First-principles data

Compound	Symmetry	Theory	Result	lab value
elpasolite Cs<sub>2</sub>LiYCl<sub>6</sub>	-	r2SCAN+rVV10	density 3.40 g/cm^3; formation energy ΔE<sub>cp</sub> relative to the most competing phases -28 meV/atom; E<sub>coh</sub> per atom 4.08 eV per atom	density = 3.31 g/cm³
MgHgSeS	R3m	r2SCAN+rVV10	density 5.44 g/cm^3; formation energy ΔE<sub>cp</sub> relative to the most competing phases 99 meV/atom; E<sub>coh</sub> per atom 2.96 eV per atom	-
LaRhHg	Cmcm	r²SCAN	density 10.40 g/cm^3; formation energy ΔE<sub>cp</sub> relative to the most competing phases -22 meV/atom; E<sub>coh</sub> per atom 3.97 eV per atom; density of states at the Fermi level 0.50 per eV per atom	-
Au<sub>2</sub>Bi<sub>3</sub>	P6<sub>3</sub>/mmc	r²SCAN	density 12.34 g/cm^3; formation energy ΔE<sub>cp</sub> relative to the most competing phases 28 meV/atom; E<sub>coh</sub> per atom 2.72 eV per atom; density of states at the Fermi level 0.37 per eV per atom	-
ZrP2Se6	P42/m	r²SCAN	density 4.12 g/cm^3; formation energy ΔE<sub>cp</sub> relative to the most competing phases 16 meV/atom; E<sub>coh</sub> per atom 3.67 eV per atom	-
NbMnB<sub>3</sub>	Cmcm	r²SCAN	density 6.66 g/cm^3; formation energy ΔE<sub>cp</sub> relative to the most competing phases 3 meV/atom; E<sub>coh</sub> per atom 6.27 eV per atom; density of states at the Fermi level 0.27 per eV per atom	-
Y<sub>3</sub>Zn<sub>2</sub>Ga<sub>9</sub>	Immm	r²SCAN	density 6.61 g/cm^3; E<sub>coh</sub> per atom 3.42 eV per atom; density of states at the Fermi level 0.228 per eV per atom	-
Co2SiO4	Imma	r2SCAN+U	density 5.03 g/cm^3; formation energy ΔE<sub>cp</sub> relative to the most competing phases 23 meV/atom	density = 5.044 g/cm³ (beta (modified spinel), from unit cell)
chalcopyrite ZnSiP2	I-42d	LAK	density 3.32 g/cm^3; formation energy ΔE<sub>cp</sub> relative to the most competing phases -147 meV/atom	density = 3.39 g/cm³ (X-ray)
Y<sub>5</sub>Al<sub>3</sub>C<sub>4</sub>	C2/m	r²SCAN	density 4.31 g/cm^3; formation energy ΔE<sub>cp</sub> relative to the most competing phases 143 meV/atom; E<sub>coh</sub> per atom 5.55 eV per atom; density of states at the Fermi level 0.23 per eV per atom	-
TlGaTe2	I4/mcm	r2SCAN+rVV10	density 7.14 g/cm^3; formation energy ΔE<sub>cp</sub> relative to the most competing phases -75 meV/atom; E<sub>coh</sub> per atom 3.02 eV per atom	-
Sr<sub>2</sub>AsI	R-3m	r2SCAN+rVV10	density 4.42 g/cm^3; formation energy ΔE<sub>cp</sub> relative to the most competing phases -57 meV/atom; E<sub>coh</sub> per atom 3.81 eV per atom	-
gamma TiAl	-	r²SCAN	density 3.86 g/cm^3; formation energy ΔE<sub>cp</sub> relative to the most competing phases -22 meV/atom; E<sub>coh</sub> per atom 4.58 eV per atom; density of states at the Fermi level 0.76 per eV per atom	TiAl (L1_0, P4/mmm): density = 3.89 g/cm³, cohesive energy = 4.51 eV per atom
OsSn	P213	r²SCAN	density 14.74 g/cm^3; formation energy ΔE<sub>cp</sub> relative to the most competing phases 457 meV/atom; E<sub>coh</sub> per atom 5.23 eV per atom	-
NdZnAsO	P4/nmm	r2SCAN+rVV10	density 6.87 g/cm^3; formation energy ΔE<sub>cp</sub> relative to the most competing phases -100 meV/atom	-
CaCoSi<sub>2</sub>O<sub>6</sub>	C2/c	r2SCAN+U	density 3.75 g/cm^3; formation energy ΔE<sub>cp</sub> relative to the most competing phases -9 meV/atom	-
Ag<sub>3</sub>AsSe<sub>3</sub>	R3c	r²SCAN	density 6.30 g/cm^3; formation energy ΔE<sub>cp</sub> relative to the most competing phases 18 meV/atom; E<sub>coh</sub> per atom 2.86 eV per atom	-
Y<sub>3</sub>Ru	Pnma	r²SCAN	density 5.69 g/cm^3; formation energy ΔE<sub>cp</sub> relative to the most competing phases -11 meV/atom; E<sub>coh</sub> per atom 4.96 eV per atom; density of states at the Fermi level 0.65 per eV per atom	-
Fe<sub>5</sub>Ga<sub>2</sub>B<sub>2</sub>	Cmce	r²SCAN	density 7.50 g/cm^3; formation energy ΔE<sub>cp</sub> relative to the most competing phases 74 meV/atom; E<sub>coh</sub> per atom 4.72 eV per atom; density of states at the Fermi level 0.42 per eV per atom	-
KLiS	P4/nmm	r2SCAN+rVV10	density 2.04 g/cm^3; formation energy ΔE<sub>cp</sub> relative to the most competing phases -51 meV/atom; E<sub>coh</sub> per atom 3.32 eV per atom	-
HfNb<sub>2</sub>C<sub>2</sub>	R-3m	r²SCAN	density 9.58 g/cm^3; formation energy ΔE<sub>cp</sub> relative to the most competing phases 8 meV/atom; E<sub>coh</sub> per atom 7.67 eV per atom; density of states at the Fermi level 0.22 per eV per atom	-
LaNb<sub>2</sub>Os<sub>2</sub>	I4/mmm	PBEsol	density 11.37 g/cm^3; formation energy ΔE<sub>cp</sub> relative to the most competing phases 48 meV/atom; density of states at the Fermi level 0.66 per eV per atom	-
Mo<sub>4</sub>Co<sub>2</sub>C	Fd-3m	PBEsol	density 9.82 g/cm^3; formation energy ΔE<sub>cp</sub> relative to the most competing phases 10 meV/atom; density of states at the Fermi level 1.02 per eV per atom	-
FeAlSi<sub>2</sub>	Cmce	r²SCAN	density 4.52 g/cm^3; formation energy ΔE<sub>cp</sub> relative to the most competing phases 118 meV/atom; E<sub>coh</sub> per atom 4.50 eV per atom; density of states at the Fermi level 0.04 per eV per atom	-